Computed values

SrPbHf2Si6O18 [P312] by LDA (remark: doubtful: it includes the strain energy of another functional's geometry) → energy of mixing from PbHfSi3O9 and SrHfSi3O9 in the P-6c2 structure -0.158 meV/atom